DFT results

formula; space group; system; theory; remark; result
ordered Ge0.5Si0.5O2(100) surface; #31; slab thickness = 8.3 Å; HSE06@PBE; -; theoretical bandgap 2.90 eV
ordered Si0.5Ge0.5(100) surface; #51; film thickness: 7.9 Å, termination: H; HSEsol; -; IP 5.01 eV
Hg3Li; -; (0001) film, thickness ≈ 7 Å, Au substituted for the outermost Hg; AM05; -; average DOS within approximately ±0.2 eV of the Fermi level 0.347 states/eV per atom
Bi2InSbTe6; Pm; sheet, 1 layer; DFT-HSE06; doubtful; IP 5.40 eV
Ni2Pd4Ge3; #38; Li_Pd defect (site 3 of 3), Li doping level: 25%; DFT-r2SCAN; -; average DOS within approximately ±0.4 eV of the Fermi level 0.229 states/eV per atom
ScF3; Pm-3m; neutral H interstitial, 32-atom cell, Sc-rich; DFT-r2SCAN; -; formation energy 2.27 eV
MoSeTe; #164; sheet, 3-layer stack; HSE06@PBE; doubtful; electron affinity χ 4.10 eV
AlGaInN3(11-20) surface; #156; slab thickness = 6.6 Å; PBE+D3; doubtful: it includes the strain energy of another functional's geometry; specific surface energy 1.68 J m⁻²
PbPTe3; -; As_P defect in a sheet, 1 of 6 replaced; DFT-PBEsol; -; electron affinity χ 4.19 eV
Mg2ZnO3; -; (001) film, about 9 Å thick ({110} on the underlying cubic axes); PBE+rVV10L; -; IP 4.44 eV
GaInPAs(11-20) surface; #156; slab thickness = 8.1 Å; DFT-PBE; doubtful: it includes the strain energy of another functional's geometry; specific surface energy 0.48 J m⁻²
BiSbSe3; #160; -; r2SCAN+rVV10; doubtful: the gap is so narrow that the bands may be crossed or inverted; theoretical bandgap 0.12 eV